Computed values

| Formula | Symmetry | System | Theory | Remark | Density of states within about 0.2 eV of the Fermi level [states/eV per atom] |
|---|---|---|---|---|---|
| tetragonal Pd$_{2}$Zn$_{3}$ | P4/mmm, tetragonal | - | WC | - | 0.234 |
| monoclinic In$_{6}$Sn | C2/m, monoclinic | +0.75% biaxial strain in the (001) plane | DFT-PBEsol | doubtful: the k-mesh, or the interpolation on it, may be too coarse | 0.442 |